DFT (PBEsol) predicts that polar o-ZrO₂ with 6.25% of the cations replaced by Nd and 1.56% of the O sites left vacant as compensation ((111) film biaxially strained by 0%, one Zr₃₀Nd₂O₆₃ SQS, P reversal in 32 f.u., lowest path found, path unconstrained) (remark: not checked against measurements) has a barrier height for polarization switching of 25.6 meV per formula unit.

DFT (r2SCAN) predicts that wurtzite GaN with Mg on 6.25% of the cation sites and Mo on 2.08% of the cation sites (stress-free, one quasi-random Ga44Mg3MoN48 cell, uniform polarization reversal through the layered hexagonal structure) (remark: not checked against measurements) has a barrier height for polarization switching of 418.8 meV per formula unit, an energy difference between the reversed and initial states at fixed dopant positions of -3.2 meV per formula unit and a ferroelectric polarization P_s along c, half of the total reversal 2P_s of 131.9 μC/cm².

DFT (r2SCAN) predicts that polar orthorhombic HfO₂ (space group 29) with a cation-site Sn fraction of 6.25% (ε = -2% (biaxial), (001) film, Hf₃₀Sn₂O₆₄ SQS supercell, uniform P reversal, oxygen moving across the cation planes via a Pbcm structure) (remark: not checked against measurements) has a barrier height for polarization switching of 156.0 meV per formula unit, an energy difference between the reversed and initial states at fixed dopant positions of 0.2 meV per formula unit and a ferroelectric polarization P_s along c, half of the total reversal 2P_s of 68.9 μC/cm².

DFT (r2SCAN) gives polar orthorhombic (Pca21) ZrO2 with uncompensated vacancies on 3.12% of the O sites ((001) film at 0% biaxial strain, Zr32O62 cell, uniform polarization reversal with oxygen crossing the cation planes, through Pbcm) (remark: not checked against measurements) a barrier height for polarization switching of 126.9 meV per formula unit, an energy difference between the reversed and initial states at fixed dopant positions of 2.0 meV per formula unit and a ferroelectric polarization P_s along c, half of the total reversal 2P_s of 66.0 μC/cm².

HSE06 on r²SCAN+rVV10 geometries predicts that beryllium- and silicon-codoped wurtzite GaN, with 4.17% and 4.17% of cation sites occupied, respectively (zero stress, single Ga₄₄Be₂Si₂N₄₈ SQS, lowest-energy unconstrained switching path found, 48 f.u. reversed) (remark: not checked against measurements) has a barrier height for polarization switching of 108.2 meV per formula unit.

DFT (PBEsol) gives cation-codoped polar orthorhombic Hf₀.₅Zr₀.₅O₂ containing Ge (3.12% of cation sites) and Ti (3.12% of cation sites) (unstressed, a single quasi-random Hf₁₅Zr₁₅GeTiO₆₄ supercell, uniform P reversal in which polar and spacer layers trade places) (remark: not checked against measurements; another path to the same state is lower) a barrier height for polarization switching of 64.2 meV per formula unit.

DFT (r2SCAN) predicts that gallium- and gadolinium-codoped wurtzite AlN, with 12.5% and 12.5% of cation sites occupied, respectively (zero stress, single Al₃₆Ga₆Gd₆N₄₈ SQS, homogeneous polarization switching via the nonpolar h-BN-like phase) (remark: not checked against measurements) has a barrier height for polarization switching of 275.2 meV per formula unit and an energy difference between the reversed and initial states at fixed dopant positions of -1.2 meV per formula unit.

DFT (r2SCAN) predicts that polar orthorhombic (Pca21) Hf0.5Zr0.5O2 with Lu on 6.25% of the cation sites and compensating vacancies on 1.56% of the O sites ((001) film at -2% biaxial strain, one quasi-random Hf15Zr15Lu2O63 cell, uniform polarization reversal with the polar and spacer layers swapping roles) (remark: not checked against measurements) has a barrier height for polarization switching of 54.4 meV per formula unit, an energy difference between the reversed and initial states at fixed dopant positions of 19.9 meV per formula unit and a ferroelectric polarization P_s along c, half of the total reversal 2P_s of 53.6 μC/cm².